DFT results

compound	system	theory	remark	calculated energy band gap [eV]
two-dimensional NbOCl2 monolayer with the NbOI2-type lattice	at +4% strain along the halogen-bridged axis with the other axis held, relaxed from a polar start	r²SCAN	not checked against measurements	0.97